First-principles data

When the Li–O complex (Li_Al–O_N) in w-aluminum nitride (charge +1, spin 1, about Cs symmetry, nucleus: Al with 4 N at 1.87 to 1.89 Å, 1.89 Å from the atom with the most spin, mean of 2 alike, the higher in isotropic coupling's size of 2 such) is calculated with r2SCAN on HSE06 geometries, the quadrupole coupling eQVzz/h of ²⁷Al is 3.27 MHz and the net spin on the atom (in its Voronoi cell) is -0.005 electrons.